Calculated properties

* PdHg2Al (Pm, monoclinic): DFT-PBEsol mean separation ⟨d⟩ between mercury and its 10 closest neighbors 2.987 Å